Calculated properties

breyite (calcium metasilicate) in P-1, gap: HSE06, wavelength: 589, thickness: 500 / r2SCAN meta-GGA / theoretical Kane energy of the transition across the least direct gap: 0.08 eV